Within r²SCAN, kesterite Ag<sub>2</sub>S<sub>4</sub>SnZn is found to have a gravimetric heat capacity at constant volume (298 K) of 0.349 J/g·K.

MgFeF4 (Cmmm) was studied in r2SCAN+U, where its gravimetric heat capacity at constant volume (298 K) equals 0.802 J/g·K.

Within r²SCAN, trigonal As<sub>2</sub>BaO<sub>8</sub>Pt (P-3, trigonal) is found to have a gravimetric heat capacity at constant volume (298 K) of 0.358 J/g·K.

Within r²SCAN, monoclinic Na<sub>3</sub>NpO<sub>4</sub>(OH)<sub>2</sub>·2H<sub>2</sub>O (P2<sub>1</sub>/c, monoclinic) is found to have a gravimetric heat capacity at constant volume (298 K) of 0.629 J/g·K.

Ac2O3 (P-3m1) was studied in r²SCAN, where its gravimetric heat capacity at constant volume (298 K) equals 0.218 J/g·K.

Within r2SCAN+U, rhombohedral B<sub>2</sub>MnO<sub>6</sub>Zr (R-3, rhombohedral) is found to have a gravimetric heat capacity at constant volume (298 K) of 0.606 J/g·K.

Within r²SCAN, tetragonal LaO<sub>4</sub>V (I4<sub>1</sub>/a, tetragonal) is found to have a gravimetric heat capacity at constant volume (298 K) of 0.446 J/g·K.

monoclinic BiPSr<sub>2</sub>Zn (P2<sub>1</sub>/m, monoclinic) was studied in r2SCAN+rVV10, where its gravimetric heat capacity at constant volume (298 K) equals 0.248 J/g·K.

monoclinic Bi<sub>4</sub>STe<sub>5</sub> (Cm, monoclinic) was studied in r2SCAN+rVV10, where its gravimetric heat capacity at constant volume (298 K) equals 0.162 J/g·K.

hexagonal MnNa<sub>6</sub>S<sub>4</sub> (P6<sub>3</sub>mc, hexagonal) was studied in r²SCAN, where its gravimetric heat capacity at constant volume (298 K) equals 0.801 J/g·K.

tetragonal As<sub>2</sub>OSr<sub>4</sub> (I4/mmm, tetragonal) was studied in r2SCAN+rVV10, where its gravimetric heat capacity at constant volume (298 K) equals 0.320 J/g·K.

CsNdCdTe3 (Cmcm) was studied in r2SCAN+rVV10, where its gravimetric heat capacity at constant volume (298 K) equals 0.190 J/g·K.

monoclinic GeLi<sub>2</sub>O<sub>4</sub>Zn (Pc, monoclinic) was studied in r²SCAN, where its gravimetric heat capacity at constant volume (298 K) equals 0.669 J/g·K.

triclinic CsO<sub>2</sub>PS (P-1, triclinic) was studied in r2SCAN+rVV10, where its gravimetric heat capacity at constant volume (298 K) equals 0.409 J/g·K.

trigonal Ba<sub>2</sub>Sb<sub>2</sub>Sr (P-3m1, trigonal) was studied in r2SCAN+rVV10, where its gravimetric heat capacity at constant volume (298 K) equals 0.203 J/g·K.

Within r²SCAN, triclinic BaCuO<sub>7</sub>P<sub>2</sub> (P-1, triclinic) is found to have a gravimetric heat capacity at constant volume (298 K) of 0.490 J/g·K.

Within r2SCAN+rVV10, orthorhombic Br<sub>3</sub>Cs (Pnma, orthorhombic) is found to have a gravimetric heat capacity at constant volume (298 K) of 0.263 J/g·K.

Within r²SCAN, Cu2GaBSe4 (I-4) is found to have a gravimetric heat capacity at constant volume (298 K) of 0.343 J/g·K.

orthorhombic BLaS<sub>3</sub> (Pna2<sub>1</sub>, orthorhombic) was studied in r²SCAN, where its gravimetric heat capacity at constant volume (298 K) equals 0.416 J/g·K.

Within r²SCAN, tetragonal HfO<sub>8</sub>Si<sub>2</sub>Zr (I-4m2, tetragonal) is found to have a gravimetric heat capacity at constant volume (298 K) of 0.437 J/g·K.

Within r²SCAN, gamma-Li<sub>3</sub>PS<sub>4</sub> is found to have a gravimetric heat capacity at constant volume (298 K) of 0.921 J/g·K.

Within r²SCAN, Ba3P4O13 (P-1) is found to have a gravimetric heat capacity at constant volume (298 K) of 0.451 J/g·K.

Within r²SCAN, Na2SnO3 (C2/c) is found to have a gravimetric heat capacity at constant volume (298 K) of 0.567 J/g·K.

Within r2SCAN+U, monoclinic Ba<sub>2</sub>O<sub>4</sub>V (P2<sub>1</sub>/c, monoclinic) is found to have a gravimetric heat capacity at constant volume (298 K) of 0.373 J/g·K.

monoclinic Bi<sub>2</sub>O<sub>4</sub>Sr (C2/m, monoclinic) was studied in r2SCAN+rVV10, where its gravimetric heat capacity at constant volume (298 K) equals 0.259 J/g·K.

triclinic F<sub>2</sub>O<sub>6</sub>RhS<sub>2</sub> (P-1, triclinic) was studied in r2SCAN+rVV10, where its gravimetric heat capacity at constant volume (298 K) equals 0.597 J/g·K.

Within r2SCAN+rVV10, monoclinic InSSb (Cm, monoclinic) is found to have a gravimetric heat capacity at constant volume (298 K) of 0.263 J/g·K.

Within r2SCAN+U, Li3CrO4 (P212121) is found to have a gravimetric heat capacity at constant volume (298 K) of 1.04 J/g·K.

Within r²SCAN, tetragonal LaNbO<sub>4</sub> (I4<sub>1</sub>/a, tetragonal) is found to have a gravimetric heat capacity at constant volume (298 K) of 0.395 J/g·K.

triclinic O<sub>12</sub>S<sub>3</sub>Ti<sub>2</sub> (P-1, triclinic) was studied in r2SCAN+U, where its gravimetric heat capacity at constant volume (298 K) equals 0.698 J/g·K.

Within r²SCAN, monoclinic BaClN<sub>3</sub> (P2<sub>1</sub>/m, monoclinic) is found to have a gravimetric heat capacity at constant volume (298 K) of 0.446 J/g·K.

Within r2SCAN+rVV10, HgCd3Te4 (P-4m2) is found to have a gravimetric heat capacity at constant volume (298 K) of 0.186 J/g·K.